Cd4Hg2SeTe5 (P3m1), neutral Cd-on-Hg antisite (next to 1 Se and 3 Te), 36-atom cell by hybrid DFT (HSE06) → mean outward relaxation of the nearest neighbours around the defect -0.005 Å, largest host-atom relaxation distance 0.013 Å
ZrTi2V3C6 (P-1), neutral C monovacancy (v(C)) (next to 2 Ti, 3 V and 1 Zr), supercell size: 24 atoms by DFT (r2SCAN) → mean outward relaxation of the nearest neighbours around the defect 0.096 Å, largest host-atom relaxation distance 0.159 Å
Nb4MoCN4 (P3m1), neutral Mo vacancy, 40-atom cell by DFT (r2SCAN) → mean outward relaxation of the nearest neighbours around the defect 0.114 Å, largest host-atom relaxation distance 0.185 Å
Nb3MoN4 (P-6m2), neutral Mo on the Nb site (Mo(Nb)) (site 2 of 2), supercell size: 32 atoms by DFT (r2SCAN) → mean outward relaxation of the nearest neighbours around the defect -0.020 Å, largest host-atom relaxation distance 0.021 Å
Sr2TeBr2 (P-3m1), neutral Br monovacancy (V(Br)), supercell size: 30 atoms by r2SCAN+D3(BJ) → mean outward relaxation of the nearest neighbours around the defect -0.157 Å, largest host-atom relaxation distance 0.250 Å
BaAg2AlSe4 (I222), neutral Al monovacancy (V(Al)), supercell size: 32 atoms by DFT (r2SCAN) → mean outward relaxation of the nearest neighbours around the defect -0.463 Å, largest host-atom relaxation distance 0.708 Å
Sc6IrAg5 (Immm), neutral Ag-on-Sc antisite (next to 7 Ag, 1 Ir and 6 Sc), 24-atom cell by DFT (r2SCAN) → mean outward relaxation of the nearest neighbours around the defect 0.020 Å, largest host-atom relaxation distance 0.249 Å
MgHgZn4S6 (P3m1), neutral Hg-on-Zn antisite (site 1 of 4), 36-atom cell by DFT (r2SCAN) → mean outward relaxation of the nearest neighbours around the defect 0.181 Å, largest host-atom relaxation distance 0.190 Å
Tl2WCl4Br2 (C2/m), neutral Tl monovacancy (V(Tl)), supercell size: 36 atoms by DFT (r2SCAN) → mean outward relaxation of the nearest neighbours around the defect 0.037 Å, largest host-atom relaxation distance 0.087 Å
Hf2ZrAl (P4/mmm), neutral Zr vacancy, 32-atom cell by DFT (r2SCAN) → mean outward relaxation of the nearest neighbours around the defect -0.029 Å, largest host-atom relaxation distance 0.070 Å
Pd5Sn (R32), neutral Sn monovacancy (V(Sn)), supercell size: 24 atoms by DFT (r2SCAN) → mean outward relaxation of the nearest neighbours around the defect -0.032 Å, largest host-atom relaxation distance 0.033 Å
HfZr6In (P-6m2), neutral Zr monovacancy (V(Zr)) (site 2 of 2), supercell size: 24 atoms by DFT (r2SCAN) → mean outward relaxation of the nearest neighbours around the defect -0.005 Å, largest host-atom relaxation distance 0.090 Å